Calculated properties

At the r²SCAN level, trigonal AuAsTeO6 (P-31c, trigonal) shows a nearest neighbours (As–O) of 1.86 Å, a nearest neighbours (Te–O) of 1.95 Å and a nearest neighbours (Au–O) of 2.50 Å. At the r2SCAN+rVV10 level, monoclinic UK3Te4 (P2/c, monoclinic) shows a nearest neighbours (U–Te) of 2.94 Å and a nearest neighbours (K–Te) of 3.37 Å. According to r²SCAN, ZrTiGa2 (Pmmm) has a nearest neighbours (Ga–Ga) of 2.70 Å, a nearest neighbours (Ti–Ga) of 2.81 Å and a nearest neighbours (Zr–Zr) of 2.92 Å. According to r2SCAN+rVV10, tetragonal Rb5Cs2O2Cl3 (I4/mmm, tetragonal) has a nearest neighbours (Cs–O) of 2.66 Å, a nearest neighbours (Rb–O) of 2.69 Å and a nearest neighbours (Rb–Cl) of 3.45 Å.